Simulation summary

[DFT (r2SCAN)] LaScFe2O6 in R3, neutral missing La atom, 40-atom supercell, elemental reference states (remark: doubtful): formation enthalpy = 9.73 eV
[DFT (LDA)] Ca2Cu3NiAs4 in P-4m2, neutral missing Cu atom (5-fold site), 30-atom supercell, elemental reference states (remark: doubtful: it includes the strain energy of another functional's geometry): formation enthalpy = 0.46 eV
[hybrid DFT (HSE06)] Sc4InC2S in P-6m2, neutral N interstitial, 32-atom supercell, elemental reference states (remark: doubtful: it includes the strain energy of another functional's geometry): formation enthalpy = 0.05 eV
[DFT (r2SCAN)] Rh4Sn5 in Fmmm, neutral Rh vacancy (site 3 of 3), 36-atom cell, Rh-rich: formation enthalpy = 1.30 eV
[r2SCAN+SOC] NbMo2Se2Te4 in P3m1, neutral missing Mo atom (site 2 of 2), 36-atom supercell, elemental reference states (remark: doubtful: it includes the strain energy of another functional's geometry): formation enthalpy = 3.00 eV
[DFT (r2SCAN)] Ag9In2Ga in P4/mmm, neutral missing Ag atom (site 4 of 4), 24-atom supercell, elemental reference states: formation enthalpy = 0.56 eV
[PET-OMat-S (machine-learned potential)] Pd5CuIn2 in Pbam, neutral missing In atom, 32-atom supercell, elemental reference states: formation enthalpy = 2.86 eV
[hybrid DFT (HSE06)] NiCu2Si in I-4m2, neutral missing Ni atom, 32-atom supercell, elemental reference states (remark: doubtful: it includes the strain energy of another functional's geometry): formation enthalpy = 1.06 eV
[hybrid DFT (HSE06)] InGa5AlSb7 in Cm, neutral missing Sb atom (site 4 of 7), 28-atom supercell, elemental reference states (remark: doubtful: it includes the strain energy of another functional's geometry): formation enthalpy = 2.69 eV
[DFT (LDA)] Mg14NiSn in P-6m2, neutral B interstitial, 32-atom supercell, elemental reference states (remark: doubtful: it includes the strain energy of another functional's geometry): formation enthalpy = 0.82 eV
[hybrid DFT (HSE06)] ordered TaW0.25Mo0.75 in Pmmm, neutral missing Ta atom (next to 4 Mo and 4 W), 32-atom supercell, elemental reference states (remark: doubtful: it includes the strain energy of another functional's geometry): formation enthalpy = 5.30 eV
[MACE-MPA-0 (machine-learned potential)] Ba4RhO6 in I4/mmm, neutral missing O atom (next to 1 Rh), 33-atom supercell, elemental reference states: formation enthalpy = 2.80 eV